{"compound": "CuAl", "space_group": "P4/nmm", "method": "SevenNet-0 (machine-learned potential)", "energy per atom referenced to the CsCl-type structure [meV/atom]": -4.91}
{"compound": "Pt₄GeSi", "space_group": "P6̄m2", "method": "SevenNet-0 (machine-learned potential)", "remark": "doubtful: it relaxed to a cell whose proportions differ from the given one's by over 8%", "enthalpy of formation [eV per atom]": -0.37}
{"compound": "19H-SiC", "system": "+1.5% biaxial strain in the (0001) plane", "method": "PET-MAD-S 1.6+D3(BJ) (machine-learned potential)", "strain energy [meV/atom]": 7.810, "mean in-plane stress σ_∥ (positive = tensile) [GPa]": 7.932}
{"compound": "HfSnS2Se2", "space_group": "P3m1", "method": "LDA", "cell volume per atom [A^3/atom]": 22.7}
{"compound": "Co₆MoW", "space_group": "P6̄m2", "system": "+1% biaxial strain in the (0001) plane", "method": "PBEsol", "ε_⊥ (normal to the (0001) plane) [%]": -0.595}
{"compound": "Fe3Co4PtPd4", "space_group": "Pmm2", "system": "on the lattice of Fe3Co4PtNi4", "method": "PBEsol", "average nearest-neighbor distance [Å]": 2.473, "⟨d⟩ from the Pd site to its 12 NNs [Å]": 2.508}
{"compound": "Mo₂SSe₃", "space_group": "P3m1", "system": "+3% shear strain between [1-100] and [11-20]", "method": "GFN1-xTB (tight binding)", "theoretical energy band gap [eV]": 0.80}
{"compound": "TaScO₄", "space_group": "Cmmm", "system": "-3% biaxial strain in the (100) plane", "method": "GW (G0W0@PBE)", "theoretical energy band gap [eV]": 4.12}